compound; system; functional; remark; result
symmetric Σ5 [001] tilt grain boundary on the (210) plane of CsCl-type NiAl containing Ni in place of Al; number of solute atoms per unit GB area = 1.36 nm⁻²; DFT (PBEsol); not checked against measurements; energy of segregation from the same kind of site in bulk NiAl to the most stable site (negative if bound) -0.27 eV
OH-terminated amorphous Al2O3 (7.2 OH nm⁻²); C atom (bonded to 3 H and C) of intact adsorbed MeCHO, adsorbate coverage of 0.90 per nm²; PBEsol ΔSCF on r2SCAN+rVV10 geometries; "not checked against measurements; one small patch, and a learned potential made the glass; the surface is metastable, as it has a lower form; at best metastable, as a reacted form is lower; less sure, as electrons probably drifted into a level that the hole pulls down"; core-level C 1s binding-energy shift (relative to C bonded to 3 H and C in gaseous MeCHO) -0.06 eV
the gas-phase ion-pair formation e⁻ + SiH(OH)3 → SiH(OH)2⁺ + OH⁻ + e⁻; -; r2SCAN-D4//ωB97X-D3(BJ); not checked against measurements; minimum energy thermochemically required for the reaction at 0 K 10.91 eV
the gas-phase ion-pair formation e⁻ + AlH2(OH) → AlH(OH)⁺ + H⁻ + e⁻; -; B2GP-PLYP-D3(BJ)//ωB97X-D3(BJ); not checked against measurements; minimum energy thermochemically required for the reaction at 0 K 10.03 eV